[scalar-relativistic LDA] an isolated pair of neutral K and La atoms, lowest electronic state found, relative to the separate atoms (remark: not checked against measurements): V(r = 0.6 Å) = 1010.2 eV, V(r = 0.7 Å) = 603.5 eV, V(r = 0.8 Å) = 385.2 eV, V(r = 0.9 Å) = 257.7 eV, V(r = 1 Å) = 175.7 eV, V(r = 1.1 Å) = 118.8 eV
[scalar-relativistic PBE0] an isolated pair of neutral P and K atoms, lowest electronic state found, relative to the separate atoms (remark: not checked against measurements): V(r = 0.15 Å) = 10119.8 eV, V(r = 0.2 Å) = 5809.9 eV, V(r = 0.25 Å) = 3672.0 eV, V(r = 0.3 Å) = 2522.2 eV, V(r = 0.35 Å) = 1795.0 eV, V(r = 0.4 Å) = 1270.9 eV
[scalar-relativistic PBE0] an isolated pair of neutral Tc and Te atoms, lowest electronic state found, relative to the separate atoms (remark: not checked against measurements): V(r = 1.4 Å) = 48.62 eV, V(r = 1.5 Å) = 31.21 eV, V(r = 1.6 Å) = 19.18 eV, V(r = 1.8 Å) = 6.019 eV, V(r = 2 Å) = -0.153 eV, V(r = 2.2 Å) = -2.640 eV
[scalar-relativistic r²SCAN] free pair of neutral copper and germanium atoms, zero of energy at infinitely separated atoms, lowest electronic state obtained (remark: not checked against measurements): V(r = 0.6 Å) = 804.5 eV, V(r = 0.7 Å) = 465.6 eV, V(r = 0.8 Å) = 276.9 eV, V(r = 0.9 Å) = 165.5 eV, V(r = 1 Å) = 96.73 eV, V(r = 1.1 Å) = 57.38 eV
[scalar-relativistic r²SCAN] free pair of neutral titanium and lutetium atoms, zero of energy at infinitely separated atoms, lowest electronic state obtained (remark: not checked against measurements; r2SCAN's free Ti atom has a configuration that isn't the lowest in CCSD(T)): V(r = 1.6 Å) = 6.924 eV, V(r = 1.8 Å) = 2.001 eV, V(r = 2 Å) = 0.018 eV, V(r = 2.2 Å) = -0.976 eV
[scalar-relativistic ωB97M-V] free pair of neutral chromium and arsenic atoms, zero of energy at infinitely separated atoms, lowest electronic state obtained (remark: not checked against measurements): V(r = 2 Å) = -1.035 eV, V(r = 2.2 Å) = -1.689 eV
[scalar-relativistic PBE0] free pair of neutral helium and molybdenum atoms, zero of energy at infinitely separated atoms, lowest electronic state obtained (remark: not checked against measurements): V(r = 2.2 Å) = 0.392 eV, V(r = 2.4 Å) = 0.250 eV, V(r = 2.6 Å) = 0.160 eV, V(r = 2.8 Å) = 0.101 eV, V(r = 3 Å) = 0.063 eV
[scalar-relativistic LDA] free pair of neutral aluminum and iron atoms, zero of energy at infinitely separated atoms, lowest electronic state obtained (remark: not checked against measurements): V(r = 1 Å) = 52.61 eV, V(r = 1.1 Å) = 32.00 eV, V(r = 1.2 Å) = 19.62 eV, V(r = 1.3 Å) = 11.82 eV, V(r = 1.4 Å) = 7.164 eV, V(r = 1.5 Å) = 3.604 eV
[scalar-relativistic Hartree-Fock] an isolated pair of neutral Ga and Ru atoms, lowest electronic state found, relative to the separate atoms (remark: not checked against measurements): V(r = 1.3 Å) = 40.95 eV, V(r = 1.4 Å) = 26.54 eV, V(r = 1.5 Å) = 17.16 eV, V(r = 1.6 Å) = 11.09 eV, V(r = 1.8 Å) = 4.384 eV, V(r = 2 Å) = 1.590 eV
[scalar-relativistic r²SCAN] free pair of neutral calcium and silver atoms, zero of energy at infinitely separated atoms, lowest electronic state obtained (remark: not checked against measurements): V(r = 1.2 Å) = 53.36 eV, V(r = 1.3 Å) = 35.01 eV, V(r = 1.4 Å) = 22.95 eV, V(r = 1.5 Å) = 15.04 eV, V(r = 1.6 Å) = 9.685 eV, V(r = 1.8 Å) = 3.705 eV
[scalar-relativistic Hartree-Fock] free pair of neutral calcium and tantalum atoms, zero of energy at infinitely separated atoms, lowest electronic state obtained (remark: not checked against measurements): V(r = 0.3 Å) = 8337.2 eV, V(r = 0.35 Å) = 5562.1 eV, V(r = 0.4 Å) = 3818.7 eV, V(r = 0.45 Å) = 2668.1 eV, V(r = 0.5 Å) = 1909.2 eV, V(r = 0.6 Å) = 1052.2 eV
[scalar-relativistic MP2] free pair of neutral silver and lanthanum atoms, zero of energy at infinitely separated atoms, lowest electronic state obtained (remark: not checked against measurements; less sure, as one determinant describes the pair poorly): V(r = 1.5 Å) = 29.89 eV, V(r = 1.6 Å) = 19.27 eV, V(r = 1.8 Å) = 7.782 eV
[scalar-relativistic Hartree-Fock] free pair of neutral oxygen and platinum atoms, zero of energy at infinitely separated atoms, lowest electronic state obtained (remark: not checked against measurements): V(r = 0.2 Å) = 9727.7 eV, V(r = 0.25 Å) = 6006.5 eV, V(r = 0.3 Å) = 3891.4 eV, V(r = 0.35 Å) = 2598.4 eV, V(r = 0.4 Å) = 1800.8 eV, V(r = 0.45 Å) = 1287.6 eV
[scalar-relativistic PBE0] free pair of neutral beryllium and cesium atoms, zero of energy at infinitely separated atoms, lowest electronic state obtained (remark: not checked against measurements): V(r = 0.4 Å) = 905.3 eV, V(r = 0.45 Å) = 679.7 eV, V(r = 0.5 Å) = 518.5 eV, V(r = 0.6 Å) = 310.1 eV, V(r = 0.7 Å) = 193.2 eV, V(r = 0.8 Å) = 126.7 eV
[scalar-relativistic LDA] free pair of neutral germanium and barium atoms, zero of energy at infinitely separated atoms, lowest electronic state obtained (remark: not checked against measurements): V(r = 0.3 Å) = 10409.9 eV, V(r = 0.35 Å) = 7054.7 eV, V(r = 0.4 Å) = 4898.7 eV, V(r = 0.45 Å) = 3438.8 eV, V(r = 0.5 Å) = 2494.4 eV, V(r = 0.6 Å) = 1409.0 eV
[scalar-relativistic LDA] free pair of neutral magnesium and aluminum atoms, zero of energy at infinitely separated atoms, lowest electronic state obtained (remark: not checked against measurements): V(r = 2.4 Å) = -0.384 eV, V(r = 2.6 Å) = -0.656 eV
[scalar-relativistic CCSD(T)] free pair of neutral technetium and tantalum atoms, zero of energy at infinitely separated atoms, lowest electronic state obtained (remark: not checked against measurements; lacks spin-orbit coupling, which matters here; less sure, as one determinant describes the pair poorly): V(r = 1.3 Å) = 39.89 eV, V(r = 1.4 Å) = 20.46 eV, V(r = 1.5 Å) = 8.708 eV, V(r = 2 Å) = -4.431 eV
[scalar-relativistic PBE0] free pair of neutral helium and ruthenium atoms, zero of energy at infinitely separated atoms, lowest electronic state obtained (remark: not checked against measurements): V(r = 1.3 Å) = 3.534 eV, V(r = 1.4 Å) = 2.289 eV, V(r = 1.5 Å) = 1.605 eV, V(r = 1.6 Å) = 1.253 eV, V(r = 1.8 Å) = 0.794 eV, V(r = 2 Å) = 0.479 eV
[scalar-relativistic LDA] an isolated pair of neutral He and Hg atoms, lowest electronic state found, relative to the separate atoms (remark: not checked against measurements): V(r = 1.4 Å) = 5.270 eV, V(r = 1.5 Å) = 3.715 eV, V(r = 1.6 Å) = 2.640 eV, V(r = 1.8 Å) = 1.345 eV, V(r = 2 Å) = 0.677 eV, V(r = 2.2 Å) = 0.327 eV
[scalar-relativistic PBE0] free pair of neutral yttrium and molybdenum atoms, zero of energy at infinitely separated atoms, lowest electronic state obtained (remark: not checked against measurements): V(r = 1.3 Å) = 45.82 eV, V(r = 1.4 Å) = 27.57 eV, V(r = 1.5 Å) = 15.97 eV, V(r = 1.6 Å) = 8.741 eV, V(r = 1.8 Å) = 1.687 eV, V(r = 2 Å) = -0.753 eV
[scalar-relativistic MP2] free pair of neutral titanium and krypton atoms, zero of energy at infinitely separated atoms, lowest electronic state obtained (remark: not checked against measurements): V(r = 2.6 Å) = 0.621 eV, V(r = 2.8 Å) = 0.403 eV, V(r = 3 Å) = 0.259 eV
[scalar-relativistic MP2] free pair of neutral nitrogen and niobium atoms, zero of energy at infinitely separated atoms, lowest electronic state obtained (remark: not checked against measurements; less sure, as one determinant describes the pair poorly): V(r = 0.8 Å) = 112.6 eV
[scalar-relativistic Hartree-Fock] free pair of neutral rubidium and tin atoms, zero of energy at infinitely separated atoms, lowest electronic state obtained (remark: not checked against measurements): V(r = 1.3 Å) = 74.86 eV, V(r = 1.4 Å) = 53.04 eV, V(r = 1.5 Å) = 37.84 eV, V(r = 1.6 Å) = 27.18 eV, V(r = 1.8 Å) = 14.40 eV, V(r = 2 Å) = 7.943 eV
[scalar-relativistic CCSD(T)] free pair of neutral sodium and antimony atoms, zero of energy at infinitely separated atoms, lowest electronic state obtained (remark: not checked against measurements): V(r = 1.1 Å) = 62.83 eV, V(r = 1.2 Å) = 41.24 eV, V(r = 1.3 Å) = 27.84 eV, V(r = 1.4 Å) = 19.31 eV, V(r = 1.5 Å) = 13.71 eV, V(r = 1.6 Å) = 9.912 eV